PET-OMAD-S (machine-learned potential) predicts that tetragonal Sr2CaNBi (P4/mmm) (remark: doubtful: the cell and its end members may not have kept one structure) has an energy relative to the composition-weighted average of Ca3NBi and Sr3NBi in their Pm-3m forms of 13.87 meV atom⁻¹.

LDA (VWN) gives Sr5CaN2Bi2 (I4/mmm) (remark: doubtful: it includes the strain energy of another functional's geometry) an energy relative to the composition-weighted average of Ca3NBi and Sr3NBi in their Pm-3m forms of 8.225 meV atom⁻¹.